First-principles data

Q: What does hybrid DFT (HSE06) give for LiAgAl2Se4 [I-4]?
A: The theoretical VBM–CBM gap is 3.14 eV.

Task: estimate the phonons alone in r²SCAN, at 300 K result for YSr2O3 [Immm].
Answer: electron mean free path λ at 300 K (r2SCAN, with any SOC correction) 7.0 nm and phonon contribution to the electrical resistivity at 300 K 27.39 μΩ-cm

Task: estimate the DFT (r2SCAN) result for CoTiZr [Imma].
Answer: incompressibility 126 GPa

Task: estimate the r²SCAN+rVV10 result for AuTl2Bi [Cmcm].
Answer: density ρ 12.53 g cm⁻³, formation energy with respect to competing phases 60 meV/atom, E_coh per atom 2.74 eV atom⁻¹ and N(E_F) 0.44 per eV per atom

Task: estimate the DFT (r2SCAN) result for ZnAg3Ba3 [C2/m].
Answer: Drude plasma frequency calculated with r2SCAN 2.36 eV, 300 K resistivity of 8-nm-wide square nanowires calculated with the r²SCAN functional 88.3 μΩ-cm, phonon-limited resistivity at 77 K from the Ziman formula (r2SCAN) 16.36 μΩ-cm, Drude transport lifetime τ_tr at T = 300 K 12.2 fs, r2SCAN phonon-limited TCR at 300 K 0.340 % per K and ρ_max/ρ_min over crystal directions in r2SCAN 1.88

Q: What does r²SCAN+rVV10 give for Sb4SeS2 [R-3m]?
A: The incompressibility is 37 GPa.

Task: estimate the r²SCAN+rVV10 result for VK2S2F [P-3m1].
Answer: formation energy per atom -1.88 eV atom⁻¹

Task: estimate the DFT (r2SCAN) result for Zn4Ni3Li2 [P-3m1].
Answer: incompressibility 113 GPa

Task: estimate the the RPA on the spins' coupling (on r²SCAN+U's orbitals) result for Cu5O10As2 [P-1].
Answer: FM stabilisation energy in the random-phase approximation (RPA) -10 meV per magnetic atom

Task: estimate the DFT (r2SCAN) result for Ga2Cu3Ba [Cmmm].
Answer: V/N 18.2 Å3/atom

Task: estimate the r²SCAN, of the electrons alone, at long wavelengths result for Tb14Pb3Se24 [C2].
Answer: birefringence magnitude 0.048 and refractive index (RI) 3.074

Q: What does DFT (r2SCAN) give for Ga2Rh2Ba [I4/mmm] (spin-orbit: if heavy)?
A: The r2SCAN resistivity of a square wire of width 8 nm at 300 K, including any spin-orbit correction is 33.3 μΩ-cm.